First-principles data

bismuth oxyselenide (C2/c, monoclinic), (1 0 0)-oriented surface, 8.3 Å film / HSE06 / electron affinity 2.48 eV
AsBiSr3 (Pmmn, orthorhombic), (1 0 0)-oriented surface, 9.6 Å film / LDA / electron affinity 3.75 eV
Mg2SeTe (R3m, rhombohedral), (11-20)-oriented surface, 10.9 Å film / LDA / electron affinity 3.76 eV
BaCaSi (Pnma, orthorhombic), (1 0 0)-oriented surface, 12.7 Å film / HISS+SOC / electron affinity 3.71 eV